At the r2SCAN+rVV10 level, cubic RuAl (110) with an orthorhombic YAlO3 (100) overlayer (remark: this method missed its lab check) shows a high-frequency relative permittivity ε∞ of the film normal to the interface of 3.89. At the r2SCAN+rVV10 level, fcc Ni (110) with a X1-La2SiO5 (100) overlayer (remark: this method missed its lab check) shows a high-frequency relative permittivity ε∞ of the film normal to the interface of 3.68. According to r2SCAN+rVV10, 1L MoS2 with a trigonal Mg(OH)2 (0001) overlayer (remark: this method missed its lab check) has a high-frequency relative permittivity ε∞ of the film normal to the interface of 2.55. According to r2SCAN+rVV10, cubic TaN (100) with a zircon-type ZrSiO4 (110) overlayer (remark: this method missed its lab check) has a high-frequency relative permittivity ε∞ of the film normal to the interface of 3.83. At the r2SCAN+rVV10 level, Pmc21 ScAlN2(010) on Fm-3m Ir(100) (remark: this method missed its lab check) shows a high-frequency relative permittivity ε∞ of the film normal to the interface of 5.24. According to r2SCAN+rVV10, Pca21 ZrO2(100) on Fm-3m ZrN(100) (remark: carriers leaked into the film; this method missed its lab check) has a high-frequency relative permittivity ε∞ of the film normal to the interface of 4.92. According to r2SCAN+rVV10, P21/c HfO2(11-1) on Fm-3m ZrN(100) (remark: carriers leaked into the film; this method missed its lab check) has a high-frequency relative permittivity ε∞ of the film normal to the interface of 4.52. At the r2SCAN+rVV10 level, cubic Ir (100) with a cubic BaZrO3 (100) (distorted by relaxation) overlayer (remark: carriers leaked into the film; this method missed its lab check) shows a high-frequency relative permittivity ε∞ of the film normal to the interface of 4.53. At the r2SCAN+rVV10 level, hexagonal MoN (10-10) with a tetragonal LaOCl (001) overlayer (remark: this method missed its lab check) shows a high-frequency relative permittivity ε∞ of the film normal to the interface of 3.95. According to r2SCAN+rVV10, tetragonal MoO2 (100) with a trigonal SiO2 (10-10) overlayer (remark: this method missed its lab check) has a high-frequency relative permittivity ε∞ of the film normal to the interface of 2.43. According to r2SCAN+rVV10, fcc Cu (100) with a tetragonal Zr3GeO8 (001) overlayer (remark: this method missed its lab check) has a high-frequency relative permittivity ε∞ of the film normal to the interface of 4.55. According to r2SCAN+rVV10, R-3c Al2O3(0001) on Im-3m Ta(111) (remark: this method missed its lab check) has a high-frequency relative permittivity ε∞ of the film normal to the interface of 3.09. At the r2SCAN+rVV10 level, cubic TiN (100) with a cubic SrF2 (111) overlayer (remark: this method missed its lab check) shows a high-frequency relative permittivity ε∞ of the film normal to the interface of 2.18. According to r2SCAN+rVV10, hexagonal Ru (0001) with a cubic SrF2 (111) overlayer (remark: this method missed its lab check) has a high-frequency relative permittivity ε∞ of the film normal to the interface of 2.18. According to r2SCAN+rVV10, fcc Cu (100) with a ferroelectric orthorhombic ZrO2 (100) overlayer (remark: this method missed its lab check) has a high-frequency relative permittivity ε∞ of the film normal to the interface of 4.90. According to r2SCAN+rVV10, I-42d SiO2(001), distorted by relaxation, on Im-3m W(100) (remark: carriers leaked into the film; this method missed its lab check) has a high-frequency relative permittivity ε∞ of the film normal to the interface of 2.25. At the r2SCAN+rVV10 level, cubic TaC (100) with a trigonal Mg(OH)2 (0001) overlayer (remark: this method missed its lab check) shows a high-frequency relative permittivity ε∞ of the film normal to the interface of 2.55. At the r2SCAN+rVV10 level, tetragonal MoO2 (100) with a HfO2 (010) [Pbca] overlayer, which rearranged (remark: this method missed its lab check) shows a high-frequency relative permittivity ε∞ of the film normal to the interface of 4.88. At the r2SCAN+rVV10 level, cubic ZrN (100) with a tetragonal LaOF (001) overlayer (remark: this method missed its lab check) shows a high-frequency relative permittivity ε∞ of the film normal to the interface of 3.15. According to r2SCAN+rVV10, P63/m Si3N4(0001) on I4/mmm WSi2(110) (remark: this method missed its lab check) has a high-frequency relative permittivity ε∞ of the film normal to the interface of 4.10. According to r2SCAN+rVV10, bcc W (110) with a trigonal GeO2 (10-10) overlayer (remark: this method missed its lab check) has a high-frequency relative permittivity ε∞ of the film normal to the interface of 2.99. According to r2SCAN+rVV10, F-43m BN(110) on monolayer ZrS2 (remark: this method missed its lab check) has a high-frequency relative permittivity ε∞ of the film normal to the interface of 4.47.